First-principles data

[PET-OMat-S (machine-learned potential)] ordered In0.5Al0.5P (P-4m2, #115), +2.4% (100) biaxial strain, out-of-plane dimension fixed: energy relative to the unstrained cell = 13.64 meV/atom, mean in-plane stress, positive in tension = 3.694 GPa
[PBEsol] vacancy-ordered double perovskite rubidium hexachloroplatinate: shear modulus (Hill average) = 7.85 GPa, Young's modulus (Hill average) = 19.77 GPa, elastic constant C11 = 22.03 GPa, elastic constant C12 = 9.60 GPa, elastic constant C44 = 9.17 GPa